DFT results

At the HSE06 level, a thin (100)-oriented layer of YRh2Ga2 (ca. 8 Å thick, in the ordered crystal's own setting, outermost Ga sites occupied by Zn) shows a work function of 4.06 eV. According to LDA, a sheet of W2SnS4Se2 has a calculated band gap of 0.36 eV. According to HSE06, rhombohedral Hf6C5 in R-3m has a density of states within about 0.4 eV of the Fermi level of 0.347 states/eV per atom. At the HSE06 level, monoclinic lutetium tantalate in C2/m shows a calculated widest gap near the Fermi level of 5.494 eV and a calculated gap between filled and empty levels of 5.494 eV. At the HSEsol level, tetragonal Y4ScAg5 in P4/mmm shows a density of states within about 0.2 eV of the Fermi level of 0.517 states/eV per atom. According to r²SCAN, the (11-20) surface of LaPt4CuGa2 in R-3m (4.2 Å film) has a mean distance to the nearest neighbour of 2.597 Å, a distance between the film's outermost nuclei of 2.322 Å and a shortest distance between two atoms of 2.539 Å. According to r²SCAN, neutral V_Pt (next to 4 Ir and 8 Pt) in tetragonal Ir4Pt5 in I4/mmm (supercell of 27 atoms, under iridium-rich conditions) has a formation energy of 0.97 eV. According to HSE12s, neutral In_i in cubic SrIn5 in F-43m (supercell of 24 atoms) has a density of states within about 0.4 eV of the Fermi level of 0.424 states/eV per atom.